Computed values

Cu3SbS4 (P-43m), +1.2% uniaxial strain along [111] by LDA -> DOS near EF (about ±0.2 eV) 0.281 states/eV per atom
Ge₂N₂O (No. 36), uniaxially strained by +2% along [010], zero transverse strain by GGA-PBEsol -> theoretical band-gap energy 2.7 eV